Simulation summary

We ran DD-PBE0 on HSE06 geometries on Zn on Ga's site in InGaZnO4 (P2/m) (Ga and Zn ordered in rows, charge +1, spin 1, about Cs symmetry) and found that its spin population summed over all Ga atoms is -0.02 electrons, its spin population summed over all In atoms is -0.01 electrons, its spin population summed over all O atoms is 1.99 electrons and its spin population summed over all Zn atoms is 0.04 electrons. We ran DD-PBE0 on HSE06 geometries on a gallium monovacancy adjacent to a germanium substitutional on gallium in hexagonal GaN (Q = -1, S = 1/2, point group ~Cs) and found that its spin population summed over all Ga atoms is -0.01 electrons, its spin population summed over all Ge atoms is 0.00 electrons and its spin population summed over all N atoms is 1.01 electrons. When a gallium self-interstitial in monoclinic Ga₂O₃ (Q = +2, S = 1/2, point group ~Cs) is calculated with DD-PBE0 on HSE06 geometries (remark: this charge is never the stable one), the spin population summed over all Ga atoms is 0.51 electrons and the spin population summed over all O atoms is 0.49 electrons.